Calculated properties

Compound; System; Functional; Remark; Result
Al at the Ir(111)/β-Si3N4(0001) coincidence interface; 1 solute per 1.60 nm², 25:3 surface unit cell match, twist angle 30°, Si3N4 strain 3.2% and 3.2%; r2SCAN; "not checked against measurements; an idealized interface, with no sites tried inside the Si3N4; may not be fully relaxed; includes a transfer of charge that parted faces wouldn't have"; solute segregation energy to the free Si3N4 fracture surface relative to a substitutional site in bulk Ir (negative if bound) 1.65 eV
S solute atom in the Σ9 (221)/[1-10] symmetric tilt GB of face-centred cubic Ir; Γ = 1/0.89 atoms/nm²; r2SCAN; not checked against measurements; ΔE_seg,FS from substitutional bulk Ir, minimum-energy site on either fracture surface, negative if bound -5.16 eV
F at the Ir/α-Al2O3 coincidence phase boundary, (111) plane of Ir against the Al-terminated (0001) plane of α-Al2O3; 1 solute per 0.77 nm², 3:1 surface unit cell match, twist angle 30°, Al2O3 strain -1.1% and -1.1%; r2SCAN; "not checked against measurements; an idealized interface, with no sites tried inside the Al2O3; the cell's two interfaces act on each other across the thin layer"; ΔE_seg (free surface) for a solute moving from a bulk Ir substitutional site onto the Ir fracture surface, negative if bound -4.33 eV
Cu at the Ir(111)/TiN(111) coincidence interface with N-terminated TiN; 1 solute per 1.02 nm², 16:13 surface unit cell match, twist angle 13.9°, TiN strain 0.8% and 0.8%; r2SCAN; "not checked against measurements; an idealized interface, with no sites tried inside the TiN"; ΔE_seg (free surface) for a solute moving from a bulk Ir substitutional site onto the Ir fracture surface, negative if bound -2.00 eV
S at the coincidence interface of Ir(111) with O-terminated α-quartz SiO2(0001); one solute atom per 0.83 nm², matched at 13:4 surface cells, rotated by 13.9°, SiO2 strained by -0.4% and -0.4%; r2SCAN; "not checked against measurements; an idealized interface, with no sites tried inside the SiO2; the partner has distorted; the fracture surfaces are metastable; the bare oxygen-rich face may have a lower form"; ΔE_seg (free surface) for a solute moving from a bulk Ir substitutional site onto the Ir fracture surface, negative if bound -5.05 eV
Cl atom at the coherent Ir/Ru interface with Ir(111) ∥ Ru(0001); one solute per 0.77 nm² of interface, lattice-matched at 1:1 surface cells with a 0° twist, mismatch strain of 0.5% and 0.5% taken up by Ru; r2SCAN; "not checked against measurements; an idealized interface, with no sites tried inside the Ru; the conductor would break within itself first"; ΔE_seg (free surface) for a solute moving from a bulk Ir substitutional site onto the Ir fracture surface, negative if bound -6.26 eV
Th segregant at the N-terminated Ir(111)/WC-type TaN(0001) coincidence interface; 1 solute per 1.02 nm², 16:13 surface unit cell match, twist angle 13.9°, TaN strain 2.7% and 2.7%; r2SCAN; "not checked against measurements; an idealized interface, with no sites tried inside the TaN; the fracture surfaces are metastable"; ΔE_seg (free surface) for a solute moving from a bulk Ir substitutional site onto the Ir fracture surface, negative if bound -5.57 eV